| Crystal | Symmetry | System | Functional | Result |
|---|---|---|---|---|
| AgMoO₆P | P2₁/c | Ta substitutional on Mo (Ta_{Mo}), Wyckoff 4e, x = 0.38, y = 0.6, z = 0.13 | DD-RSH-CAM | (1−/0) CTL above the VBM 2.02 eV; (1−/0) CTL below the CBM 2.81 eV |
| Cu₂KNbSe₄ | Ama2 | Nb-on-Cu antisite defect (Nb_{Cu}), Wyckoff position 4b at (0.25, 0.39, 0.25) | r2SCAN+rVV10 with HSE06 band edges | (1+/2+) CTL above the VBM 0.17 eV; (1+/2+) CTL below the CBM 2.04 eV; (0/1+) CTL above the VBM 0.95 eV; (0/1+) CTL below the CBM 1.26 eV; (1−/0) CTL above the VBM 1.81 eV; (1−/0) CTL below the CBM 0.40 eV |
| H₅PdRb₃ | P4/mbm | native H interstitial (Hᵢ) | r2SCAN with HSE06 band edges | (0/1+) CTL above the VBM 2.29 eV; (0/1+) CTL below the CBM 1.51 eV; (1−/0) CTL above the VBM 2.42 eV; (1−/0) CTL below the CBM 1.38 eV |
| O₆SnTi₂ | P3̄1m | F substitutional on O (F_{O}) | r2SCAN with HSE06 band edges | (0/1+) CTL above the VBM 3.47 eV; (0/1+) CTL below the CBM 0.01 eV |